Computed values

r2SCAN meta-GGA gives K2AgAuTe2 (C2/m) a magnetic moment of 0.0 Bohr magnetons per atom.